DFT results

According to r²SCANh, wurtzite-stannite Cu2CdGeS4 [Pmn21] has a net magnetic moment μ of 0.00 μB/atom.
According to r²SCAN+rVV10, RbCd4As3 [R-3m] has a net magnetic moment μ of 0.00 μB/atom.
At the HSE06 hybrid DFT level, Ta12MoO33 [C2] shows a net magnetic moment μ of 0.00 μB/atom.
According to r2SCAN meta-GGA, Mg₇In₅ intermetallic [No. 65] has a net magnetic moment μ of 0.00 μB/atom.
At the HSEsol level, Ag2TiO3 [C2/c] shows a net magnetic moment μ of 0.00 μB/atom.
At the r2SCAN meta-GGA level, scandium rhodium selenide (Sc₇Rh₂Se₂) [No. 44] shows a net magnetic moment μ of 0.00 μB/atom.
At the r2SCAN meta-GGA level, Cs3Mo2O7Br [P63/mmc] shows a net magnetic moment μ of 0.00 μB/atom.
According to r²SCAN+U, Ba₂LaCu₂NbO₈ [No. 140] has a net magnetic moment μ of 0.00 μB/atom.
At the r²SCANh level, garnet-type Ca₃Zn₃Te₂O₁₂ shows a net magnetic moment μ of 0.00 μB/atom.
According to r2SCAN meta-GGA, Mg₁₆TiAl₁₂ intermetallic [No. 217] (remark: the magnetic order is undecided) has a net magnetic moment μ of 0.04 μB/atom.
According to r2SCAN meta-GGA, magnesium vanadium oxide (Mg₈V₅O₁₆) [No. 12] has a net magnetic moment μ of 0.00 μB/atom.
According to HSEsol, Bi₃O₂S₃ [No. 139] has a net magnetic moment μ of 0.00 μB/atom.
At the r²SCAN+rVV10 level, Sn₆SiO₈ [No. 186] shows a net magnetic moment μ of 0.00 μB/atom.
At the HSE06 hybrid DFT level, Li₂SnTeO₆ [No. 34] shows a net magnetic moment μ of 0.00 μB/atom.
At the rev-vdW-DF2 level, BaCuGa intermetallic [No. 198] shows a net magnetic moment μ of 0.00 μB/atom.
At the r2SCAN meta-GGA level, calcium molybdenum nitride (Ca₃MoN₄) [No. 31] shows a net magnetic moment μ of 0.00 μB/atom.
According to HSE06 hybrid DFT, NaBaBi [P-62m] has a net magnetic moment μ of 0.00 μB/atom.
According to r2SCAN meta-GGA, Th₂SiS [No. 166] has a net magnetic moment μ of 0.00 μB/atom.
At the r²SCAN+U level, Ba₂CuSi₂O₇ [No. 113] shows a net magnetic moment μ of 0.00 μB/atom.
At the r²SCAN+rVV10 level, inverse perovskite Tm₃InN (remark: 4f moments left out) shows a net magnetic moment μ of 0.00 μB/atom.
According to r2SCAN meta-GGA, Sc₂Ge₂O₇ [No. 14] has a net magnetic moment μ of 0.00 μB/atom.
At the r²SCAN+rVV10 level, Ag₂BeGeTe₄ [No. 82] shows a net magnetic moment μ of 0.00 μB/atom.
According to rev-vdW-DF2, yttrium carbide (Y₃C) [No. 71] has a net magnetic moment μ of 0.00 μB/atom.
At the r2SCAN meta-GGA level, ZnAl4As4S [R3m] shows a net magnetic moment μ of 0.00 μB/atom.
At the r2SCAN meta-GGA level, TiTa₆W₅ intermetallic [No. 71] shows a net magnetic moment μ of 0.00 μB/atom.
According to r²SCAN+U, orthorhombic Fe₂Mo₃O₁₂ has a net magnetic moment μ of 0.00 μB/atom.
According to r2SCAN meta-GGA, hcp Pd has a net magnetic moment μ of 0.42 μB/atom.
According to r2SCAN meta-GGA, Nd₃Ga₃Al₂SnO₁₄ [No. 150] (remark: 4f moments left out) has a net magnetic moment μ of 0.00 μB/atom.
At the r2SCAN meta-GGA level, Y₃Co₃Ga₈ intermetallic [No. 71] shows a net magnetic moment μ of 0.00 μB/atom.
At the HSE06 hybrid DFT level, cadmium gold oxide (CdAuO₂) [No. 2] shows a net magnetic moment μ of 0.00 μB/atom.
According to r2SCAN meta-GGA, ruthenium oxide (Ru₂O₅) [No. 15] has a net magnetic moment μ of 0.00 μB/atom.
According to HSE06 hybrid DFT, pyrochlore Y₂Ge₂O₇ [No. 227] has a net magnetic moment μ of 0.00 μB/atom.